DFT results

HSE06+SOC run on KCu3Se2 (space group No. 12), valence-band holes finished: absolute Seebeck coefficient S(T = 600 K) at doping level N = 1e+18 cm⁻³ = 634 uV/K, absolute Seebeck coefficient S(T = 600 K) at doping level N = 1e+19 cm⁻³ = 436 uV/K, absolute Seebeck coefficient S(T = 600 K) at doping level N = 1e+20 cm⁻³ = 238 uV/K, absolute Seebeck coefficient S(T = 600 K) at doping level N = 1e+21 cm⁻³ = 79 uV/K
r²SCAN+SOC run on NH4BAsO4F (space group No. 9), valence-band holes (remark: The holes are so heavy that they may hop rather than move in bands, which the calculation assumes) finished: absolute Seebeck coefficient S(T = 600 K) at doping level N = 1e+18 cm⁻³ = 868 uV/K, absolute Seebeck coefficient S(T = 600 K) at doping level N = 1e+19 cm⁻³ = 669 uV/K, absolute Seebeck coefficient S(T = 600 K) at doping level N = 1e+20 cm⁻³ = 471 uV/K, absolute Seebeck coefficient S(T = 600 K) at doping level N = 1e+21 cm⁻³ = 272 uV/K